DFT results

formula	space group	system	observed	theory	remark	result
GaAl3PSb2As	Pm	-	-	PET-MAD-S 1.6 (machine-learned potential)	-	formation enthalpy -0.39 eV atom⁻¹
Na2SeO4 (sodium selenate)	Fddd	(010) facet, thickness t = 12.9 Å	-	DFT-r2SCAN	-	γ_surf 0.44 J/m2
InGaZnO4 (IGZO)	R3m	neutral vacancy on the gallium sublattice, pure-element reservoirs, 28-atom supercell	-	DFT-PBE	doubtful: it includes the strain energy of another functional's geometry	formation energy E_f 8.03 eV
MgTe	-	(10-10) film, about 7 Å thick, with Se for the outermost Te	-	DFT-PBE	-	VBM depth below vacuum 5.61 eV
Ba4ICl7	Pm	neutral hydrogen at an interstitial site, pure-element reservoirs, 24-atom supercell	-	PBE+D3	doubtful: it includes the strain energy of another functional's geometry	formation energy E_f 2.34 eV
alpha-silicon nitride	P31c	selenium-for-nitrogen substitution (site 3 of 4), 1-in-16 replacement	-	AM05	-	total spin magnetic moment of the cell 1 Bohr magnetons; highest spin magnetic moment among all atomic sites 0.081 Bohr magnetons
rock-salt ScN	Fm-3m	neutral N interstitial, 32-atom cell, Sc-rich	-	SevenNet-l3i5 (machine-learned potential)	-	formation energy E_f 7.27 eV
pyrite-type platinum dibismuthide (001)	Pa-3	thickness t = 13.4 Å	-	MACE-MPA-0 (machine-learned potential)	-	γ_surf 0.44 J/m2
CaC2-type lanthanum dicarbide	-	-	formation enthalpy = -17 kcal/mol (298 K)	PBE+rVV10L	doubtful: it includes the strain energy of another functional's geometry	formation enthalpy -0.23 eV atom⁻¹
InGaSSe	P3m1	-	-	PBE+D3(BJ)	-	a-axis lattice constant 3.815 Å; unit-cell edge length c 16.12 Å
orthorhombic PtSi	Pnma	Pd substituting for Pt, 1 in 16	-	DFT (LDA)	-	D(E) averaged from about 0.4 eV below to about 0.4 eV above E_F 0.249 states/eV per atom
RbC8 (rubidium graphite)	P6/mmm	nitrogen-for-carbon substitution (site 2 of 2), 12.5% N-doped	-	DFT-PBE	-	a-axis lattice constant 4.932 Å; unit-cell edge length c 5.834 Å; mean dopant-site bond length (CN = 3) 1.428 Å; relative change in volume per atom -0.891 %